First-principles data

CaNa<sub>2</sub>I<sub>4</sub> (No. 12) / HSE06 / theoretical E<sub>gap</sub> 4.45 eV